Calculated properties

Formula  Symmetry  System  Theory  Remark  Result
LaSbTe  P4/nmm  neutral La vacancy, 24-atom cell  r2SCAN+D3(BJ)  doubtful  electronic DOS in a window of about ±0.4 eV centered on the Fermi energy 0.476 states/eV per atom
Pt$_2$SSe$_3$  Pm, #6  indium-on-platinum substitution (InPt) (next to 2 S and 4 Se), 25% In-doped  r2SCAN+rVV10  -  electronic DOS in a window of about ±0.4 eV centered on the Fermi energy 0.239 states/eV per atom
PtGa$_2$  I4/mmm, #139  with -0.8% equibiaxial strain applied parallel to (001)  PBE  -  electronic DOS in a window of about ±0.4 eV centered on the Fermi energy 0.401 states/eV per atom
SnPb$_3$CGe$_3$  Amm2, #38  -  r2SCAN  -  electronic DOS in a window of about ±0.4 eV centered on the Fermi energy 0.242 states/eV per atom
TiMo$_3$S$_8$  P$\bar{6}$m2, #187  -  GFN1-xTB (tight binding)  doubtful: it relaxed to a cell whose proportions differ from the given one's by over 8%  electronic DOS in a window of about ±0.4 eV centered on the Fermi energy 0.252 states/eV per atom
HfVN$_2$  P$\bar{6}$m2, #187  neutral interstitial hydrogen atom ($\mathrm{H_{i}}$), 32-site supercell  SCAN  -  electronic DOS in a window of about ±0.4 eV centered on the Fermi energy 0.597 states/eV per atom
Fe$_5$Co$_2$Ni$_3$  P4/mmm, #123  -  AM05  -  electronic DOS in a window of about ±0.4 eV centered on the Fermi energy 1.132 states/eV per atom; spin polarization around the Fermi energy -15.30 %; maximum spin magnetic moment on a single atom 2.561 μ_B
PtSeTe  P3m1, #156  bromine-on-tellurium substitution (BrTe), sublattice concentration 1/9  PBE  doubtful: it relaxed to a cell whose proportions differ from the given one's by over 8%  electronic DOS in a window of about ±0.4 eV centered on the Fermi energy 0.345 states/eV per atom
Ba2TiMoO6  P4/mmm  neutral O vacancy (next to 1 Mo and 1 Ti), 30-atom cell  PBEsol  -  electronic DOS in a window of about ±0.4 eV centered on the Fermi energy 0.288 states/eV per atom
CuZr$_2$Sb$_3$  P$\bar{4}$m2, #115  neutral vacant zirconium site (VZr), 24-site supercell  PBEsol  -  electronic DOS in a window of about ±0.4 eV centered on the Fermi energy 0.566 states/eV per atom
RuIr$_2$NiSi$_8$  Pmmm, #47  -  r2SCAN  -  electronic DOS in a window of about ±0.4 eV centered on the Fermi energy 0.322 states/eV per atom
VTaNbC3  P3m1  Mo substituting for V, 1 in 4  r2SCAN  -  electronic DOS in a window of about ±0.4 eV centered on the Fermi energy 0.379 states/eV per atom
Pt (platinum)  R$\bar{3}$m, #166  with +2.4% equibiaxial strain applied parallel to (111)  PBE  -  electronic DOS in a window of about ±0.4 eV centered on the Fermi energy 1.480 states/eV per atom
NbSiC2  P63mc  neutral O interstitial, 32-atom cell  PBE  -  electronic DOS in a window of about ±0.4 eV centered on the Fermi energy 0.363 states/eV per atom
Co$_2$NiSi$_6$  P$\bar{3}$m1, #164  zinc-on-silicon substitution (ZnSi) (next to 4 Co), sublattice concentration 1/24  PBE  -  electronic DOS in a window of about ±0.4 eV centered on the Fermi energy 0.312 states/eV per atom
YAuSn  P6$_3$mc, #186  cadmium-on-gold substitution (CdAu), 25% Cd-doped  SCAN  -  electronic DOS in a window of about ±0.4 eV centered on the Fermi energy 0.300 states/eV per atom
BaNiS2  P4/nmm  -  PBE  -  electronic DOS in a window of about ±0.4 eV centered on the Fermi energy 0.525 states/eV per atom
TaVN$_2$  P$\bar{6}$, #174  -  PBE  -  electronic DOS in a window of about ±0.4 eV centered on the Fermi energy 0.235 states/eV per atom
Zr3NbC4  R-3m  S substituting for C (next to 6 Zr), 1 in 16  WC  -  electronic DOS in a window of about ±0.4 eV centered on the Fermi energy 0.250 states/eV per atom
Ge$_5$Sn  P3m1, #156  neutral vacant germanium site (VGe) (site 4 of 5), 24-site supercell  PBEsol  -  electronic DOS in a window of about ±0.4 eV centered on the Fermi energy 0.245 states/eV per atom
CoAg  P-6m2  -  WC  -  electronic DOS in a window of about ±0.4 eV centered on the Fermi energy 1.088 states/eV per atom; spin polarization around the Fermi energy -72.84 %; maximum spin magnetic moment on a single atom 1.738 μ_B
Ta$_3$Nb$_4$VN$_8$  Cm, #8  neutral antisite vanadium on the niobium sublattice (site 4 of 4), 32-site supercell  PBE  -  electronic DOS in a window of about ±0.4 eV centered on the Fermi energy 0.130 states/eV per atom
FeCoNi  P3m1, #156  neutral vacant iron site (VFe), 27-site supercell  PBE  -  electronic DOS in a window of about ±0.4 eV centered on the Fermi energy 1.192 states/eV per atom; spin polarization around the Fermi energy -60.75 %; total spin moment per cell 41.55 μ_B; maximum spin magnetic moment on a single atom 2.613 μ_B
WHfSTe$_3$  P3m1, #156  -  r2SCAN+rVV10  -  electronic DOS in a window of about ±0.4 eV centered on the Fermi energy 0.358 states/eV per atom